Q: What does HSE06 give for a neutral Si monovacancy (site 1 of 5) in CGe6Si5 (Pm) (72 atoms/cell) (remark: doubtful: a label or description may not fit the structure that was computed)?
A: The density of states within about 0.4 eV of the Fermi level is 0.085 states/eV per atom.

Task: estimate the r2SCAN result for Hf-site Zr in Hf3Si (Pm-3n) (1 out of 24).
Answer: substitution energy -0.15 eV

Task: estimate the r2SCAN result for a (010) slab of Al3Ir (Pnma) (film thickness 11.5 Å) (remark: doubtful).
Answer: surface energy 1.53 J/m2

Q: What does HSEsol give for GeNi5 (Cmme)?
A: The calculated band gap is 0.00 eV.